Crystal; Space group; System; Method; Remark; Result
CTa2; #164; beryllium at an interstitial site; PBEsol on r2SCAN geometries; not checked against measurements; heat of solution of Be from bulk beryllium 1.62 eV
alpha-quartz O2Si; #154; sodium at an interstitial site next to silicon-site germanium, charge 0, spin 1/2, about C1 symmetry, nucleus: O with 2 Si at 1.61 Å, 3.63 Å from the atom with the most spin; HSE06; this charge is never the stable one; "smallest-magnitude principal value of the ¹⁷O hyperfine tensor -6.18 MHz; oxygen-17 hyperfine interaction tensor eigenvalue with the middle absolute value -6.23 MHz; ¹⁷O A-tensor eigenvalue of largest magnitude -8.99 MHz; core spin-polarisation contribution to A_iso(¹⁷O) 0.46 MHz"
cristobalite-like GeSe2; #122; chromium at an interstitial site; DD-RSH-CAM; this charge state isn't settled; "shortest Cr–Se separation, defect charge +2 2.54 angstrom; shortest Cr–Se separation, defect charge +1 2.61 angstrom; shortest Cr–Se separation, defect charge 0 2.53 angstrom; shortest Cr–Se separation, defect charge -1 2.53 angstrom; shortest Cr–Se separation, defect charge -4 2.49 angstrom"
quartz-type GeO2; -; germanium-site yttrium, charge +2, spin 3/2, about C1 symmetry, nucleus: O with 2 Ge at 1.75 Å, 5.13 Å from the atom with the most spin; HSE06; "a lower, rearranged state exists; a state with opposed spins is lower; the ground state is unsure"; site-projected net spin of p character (PAW sphere) 0.036 electrons